At the WC level, AsPtSr (#187) shows a density of states within about 0.2 eV of the Fermi energy of 0.495 states/eV per atom and a Fermi velocity averaged over the Fermi surface of 5.852 10⁵ m/s.

At the PBEsol level, Al$_3$Ir$_2$ (#139) shows a density of states within about 0.2 eV of the Fermi energy of 0.555 states/eV per atom, a ħω_p (directional average) of 4.606 eV, a ħω_p,ab of 5.434 eV, an ω$_p$ ∥ c of 2.140 eV, a product of resistivity and electron mean free path, averaged over directions of 10.97 10⁻¹⁶ Ω m² and a (ρλ)_ab of 7.933 10⁻¹⁶ Ω m².

According to PBEsol, Nb$_4$Rh (#166) has a density of states within about 0.2 eV of the Fermi energy of 0.854 states/eV per atom, a G$_H$ of 73.62 GPa, a polycrystalline Young's modulus (Hill) of 197.4 GPa, a c$_{11}$ of 296.6 GPa, a c$_{12}$ of 157.1 GPa and a c$_{13}$ of 162.1 GPa.

At the HSE06 level, Al$_3$NiW$_2$ (#166) (same cell size and shape as Ta$_2$NiAl$_3$) shows a density of states within about 0.2 eV of the Fermi energy of 0.306 states/eV per atom.

At the HSE06 level, Co$_2$P$_2$Ti (#164) shows a density of states within about 0.2 eV of the Fermi energy of 0.335 states/eV per atom.

At the r2SCAN+SOC level, HfHg$_2$Zr$_3$ (#99) shows a density of states within about 0.2 eV of the Fermi energy of 0.826 states/eV per atom.

At the BEEF-vdW level, Al$_2$MoZn (#139) shows a density of states within about 0.2 eV of the Fermi energy of 0.094 states/eV per atom, a ħω_p (directional average) of 2.001 eV, a ħω_p,ab of 1.962 eV, a product of resistivity and electron mean free path, averaged over directions of 63.69 10⁻¹⁶ Ω m², a (ρλ)_ab of 64.33 10⁻¹⁶ Ω m² and a (ρλ)_c of 62.44 10⁻¹⁶ Ω m².

According to HSE06, AlIn$_2$NSb$_2$ (#156) has a density of states within about 0.2 eV of the Fermi energy of 0.115 states/eV per atom.

At the WC level, CuRuZnZr (#47) shows a density of states within about 0.2 eV of the Fermi energy of 0.709 states/eV per atom and a Fermi velocity averaged over the Fermi surface of 3.696 10⁵ m/s.

At the PBEsol level, CoPb$_2$ (#140) shows a density of states within about 0.2 eV of the Fermi energy of 0.766 states/eV per atom, a G$_H$ of 36.66 GPa, a polycrystalline Young's modulus (Hill) of 96.72 GPa, a c$_{11}$ of 160.4 GPa, a c$_{12}$ of 50.97 GPa and a c$_{13}$ of 57.97 GPa.

According to rVV10, GeMg$_2$Pt$_4$Zr (#123) has a density of states within about 0.2 eV of the Fermi energy of 0.512 states/eV per atom.

According to SCAN+rVV10, Au2Al (Cmmm) has a density of states within about 0.2 eV of the Fermi energy of 0.195 states/eV per atom.

According to WC, SrCaBr2 (R-3m) (+3% uniaxial strain along [1-100]) has a density of states within about 0.2 eV of the Fermi energy of 0.616 states/eV per atom and a Fermi velocity averaged over the Fermi surface of 3.335 10⁵ m/s.

According to AM05, IrRhRuW (#47) (same cell size and shape as WRuIrCo) has a density of states within about 0.2 eV of the Fermi energy of 0.445 states/eV per atom and a Fermi velocity averaged over the Fermi surface of 5.960 10⁵ m/s.

According to HSE06, LaYGa2Si2 (P-3m1) has a density of states within about 0.2 eV of the Fermi energy of 0.144 states/eV per atom.

At the r2SCAN level, MoV$_2$ (#139) shows a density of states within about 0.2 eV of the Fermi energy of 1.179 states/eV per atom, a Fermi velocity averaged over the Fermi surface of 4.011 10⁵ m/s, a ħω_p (directional average) of 6.951 eV, a ħω_p,ab of 7.245 eV, an ω$_p$ ∥ c of 6.319 eV and a product of resistivity and electron mean free path, averaged over directions of 5.151 10⁻¹⁶ Ω m².

At the WC level, Co$_3$MoRu$_3$Ta (#99) shows a density of states within about 0.2 eV of the Fermi energy of 0.881 states/eV per atom.

At the SCAN+rVV10 level, LaAuZnP2 (P3m1, no. 156) (constrained to the LaAuZnAs2 lattice) shows a density of states within about 0.2 eV of the Fermi energy of 0.057 states/eV per atom.

According to vdW-DF3-opt2, RhVZn (#129) ((001)-plane biaxial strain: -3%) (remark: doubtful: the average over energy may be far from the value at the Fermi level itself, and can even change the other way) has a density of states within about 0.2 eV of the Fermi energy of 0.732 states/eV per atom.

According to AM05, C$_3$HfMoTi (#44) has a density of states within about 0.2 eV of the Fermi energy of 0.323 states/eV per atom.

At the LDA (VWN) level, Au$_5$Ta (#12) (+3% biaxial (001) strain at constant perpendicular cell length) shows a density of states within about 0.2 eV of the Fermi energy of 0.487 states/eV per atom.

At the PBEsol level, AlC$_2$InTi$_4$ (#187) shows a density of states within about 0.2 eV of the Fermi energy of 0.316 states/eV per atom, a G$_H$ of 112.8 GPa, a polycrystalline Young's modulus (Hill) of 267.9 GPa, a c$_{11}$ of 312.5 GPa, a c$_{12}$ of 70.45 GPa and a c$_{13}$ of 62.40 GPa.

At the PBEsol level, NiGe (P213) shows a density of states within about 0.2 eV of the Fermi energy of 0.412 states/eV per atom.

At the WC level, Mn2Co3Al (Cmmm) (+0.75% biaxial strain in the (100) plane) shows a density of states within about 0.2 eV of the Fermi energy of 0.472 states/eV per atom, a spin polarization around the Fermi energy of 81.62 % and a maximum local spin moment of 2.790 Bohr magnetons.

At the r2SCAN level, CaAu2In (Fm-3m) shows a density of states within about 0.2 eV of the Fermi energy of 0.364 states/eV per atom, a Fermi velocity averaged over the Fermi surface of 10.14 10⁵ m/s, a G$_H$ of 17.43 GPa, a polycrystalline Young's modulus (Hill) of 48.37 GPa, a c$_{11}$ of 89.74 GPa and a c$_{12}$ of 62.64 GPa.

According to r2SCAN, Ag5In (P-62m) has a density of states within about 0.2 eV of the Fermi energy of 0.260 states/eV per atom, a ħω_p (directional average) of 7.657 eV, a ħω_p,ab of 7.135 eV, an ω$_p$ ∥ c of 8.606 eV, a product of resistivity and electron mean free path, averaged over directions of 11.15 10⁻¹⁶ Ω m² and a (ρλ)_ab of 12.35 10⁻¹⁶ Ω m².

At the HSE06 level, Co$_3$GaMg$_2$ (#166) ((0001)-plane biaxial strain: +1%) shows a density of states within about 0.2 eV of the Fermi energy of 0.192 states/eV per atom, a spin polarization around the Fermi energy of 31.32 % and a maximum local spin moment of 2.027 Bohr magnetons.

According to rVV10, Ge$_2$Sn (#164) has a density of states within about 0.2 eV of the Fermi energy of 0.064 states/eV per atom.

According to TM, Sc2CSb (P63/mmc) (on the lattice of Ti2CSb) has a density of states within about 0.2 eV of the Fermi energy of 0.232 states/eV per atom.

At the LDA level, HfTe$_2$ (#139) shows a density of states within about 0.2 eV of the Fermi energy of 1.178 states/eV per atom.

At the HSE06 level, Al$_2$IrPt$_2$ (#164) (under 5 GPa pressure) shows a density of states within about 0.2 eV of the Fermi energy of 0.199 states/eV per atom.

At the HSE12 level, In$_2$N (#186) shows a density of states within about 0.2 eV of the Fermi energy of 0.174 states/eV per atom.